{"formula": "rock-salt CaO", "sg": "#225", "case": "-3.6% (110) biaxial strain", "xc": "HSE06", "calculated energy gap [eV]": 5.13, "experiment": "unstrained CaO (Fm-3m): band gap = 6.9 eV (direct, from optical data)"}
{"formula": "CsLiZnF6", "sg": "P-31c", "xc": "PBEsol", "calculated energy gap [eV]": 0.00}
{"formula": "MnP-type IrSi", "sg": "#62", "case": "+1.5% (001) biaxial strain", "xc": "BLYP", "calculated energy gap [eV]": 0.00}
{"formula": "C4H4AlI3N2", "sg": "P-1", "xc": "HSE06+D3(BJ)", "calculated energy gap [eV]": 3.16}
{"formula": "orthorhombic TaBiPb2O6", "sg": "#25", "xc": "HSEsol", "calculated energy gap [eV]": 2.25}
{"formula": "α-cristobalite GeO2", "sg": "P41212", "case": "-1% uniaxial strain along [100]", "xc": "DD-RSH-CAM", "calculated energy gap [eV]": 8.25, "experiment": "unstrained GeO2 (amorphous): optical gap = 5.6 eV (absorption edge, fused glass)"}
{"formula": "triclinic C20H10N2", "sg": "#2", "case": "under 2 GPa", "xc": "HSE06+D3", "calculated energy gap [eV]": 1.40}
{"formula": "W3MoO12", "sg": "I4mm", "case": "at 12 GPa", "xc": "mTASK", "calculated energy gap [eV]": 1.13}
{"formula": "tetragonal ZnSr2BaSb2O", "sg": "#107", "xc": "HSE06", "calculated energy gap [eV]": 0.00}
{"formula": "HBr phase III", "case": "+1.2% (001) biaxial strain", "xc": "r2SCAN", "calculated energy gap [eV]": 5.16}
{"formula": "tetragonal Nb8Si", "sg": "#139", "xc": "HSE06", "calculated energy gap [eV]": 0.00}
{"formula": "tetragonal NiLa2O4", "sg": "#139", "xc": "HISS", "calculated energy gap [eV]": 3.25, "experiment": "band gap = 4.0 eV (K2NiF4 type)"}
{"formula": "orthorhombic Al3Pd2RhY2La", "sg": "#38", "case": "-3% [001] uniaxial strain", "xc": "r2SCAN", "calculated energy gap [eV]": 0.00}
{"formula": "Y2Zr2BiSb", "sg": "Cmmm", "xc": "PBEsol", "calculated energy gap [eV]": 0.00}
{"formula": "tetragonal Ru3Ti5", "sg": "#123", "case": "(100) biaxial strain, ε∥ = +2.4%, ε⊥ = 0", "xc": "HSE12s", "calculated energy gap [eV]": 0.00}
{"formula": "tetragonal SnHgBeSe4", "sg": "#82", "xc": "MN15-L", "calculated energy gap [eV]": 1.38}
{"formula": "tetragonal AgCo2Hf2", "sg": "#127", "xc": "PBEsol+SOC", "calculated energy gap [eV]": 0.00}
{"formula": "andalusite (Al2SiO5)", "case": "applied [100]–[001] shear of +1.8%", "xc": "PBEsol", "calculated energy gap [eV]": 4.87, "experiment": "unstrained Al2SiO5 (andalusite, Pnnm): band gap = 9.2 eV (300 K, normal-incidence specular reflectance)"}
{"formula": "tetragonal Mg4SiGe3N8", "sg": "#81", "xc": "HSE06", "calculated energy gap [eV]": 4.49}
{"formula": "WMoS4", "case": "sheet", "xc": "HSE06", "calculated energy gap [eV]": 2.20}
{"formula": "triclinic Al2In2Li4Se3S5", "sg": "#1", "case": "+0.5% (100) biaxial strain", "xc": "r2SCAN", "calculated energy gap [eV]": 3.11}
{"formula": "trigonal Pt3SnTe8", "sg": "#164", "case": "+1% (0001) biaxial strain", "xc": "HSE06+D3(BJ)", "calculated energy gap [eV]": 0.00}
{"formula": "tetragonal Al4PAsSb2", "sg": "#121", "xc": "HSE06", "calculated energy gap [eV]": 1.60}
{"formula": "tetragonal CrCs2ClBr5", "sg": "#107", "case": "+1.2% (001) biaxial strain", "xc": "HSE06", "calculated energy gap [eV]": 0.00}
{"formula": "MgVBr6", "sg": "R-3", "case": "+3% biaxial strain in the (0001) plane, other dimensions held", "xc": "HSEsol", "remark": "doubtful: the run may have ended in a false, metastable or unconverged electronic or spin state", "calculated energy gap [eV]": 0.00}
{"formula": "Ca3Ag2Sn2As4", "sg": "P-3m1", "case": "-0.5% biaxial strain in the (0001) plane", "xc": "r²SCAN+rVV10", "calculated energy gap [eV]": 0.00}
{"formula": "tetragonal Pd6Si", "sg": "#123", "case": "under 4 GPa", "xc": "HSE06", "calculated energy gap [eV]": 0.00}
{"formula": "reidite (ZrSiO4)", "case": "under 4 GPa", "xc": "PBEsol", "calculated energy gap [eV]": 4.31, "experiment": "ZrSiO4 (phase not stated) at ambient pressure: band gap = 6.5 eV (approximate)"}
{"formula": "orthorhombic Ru4K2As3P", "sg": "#38", "xc": "LAK", "calculated energy gap [eV]": 0.00}
{"formula": "hexagonal Co3TiB2", "sg": "#191", "xc": "HSE12s", "remark": "doubtful: the cell isn't fully relaxed", "calculated energy gap [eV]": 0.00}
{"formula": "orthorhombic Hg2GeSiAs4", "sg": "#39", "xc": "PBEsol", "calculated energy gap [eV]": 0.00}
{"formula": "CO2", "sg": "C2/c", "case": "at 3 GPa", "xc": "revM11", "calculated energy gap [eV]": 13.81}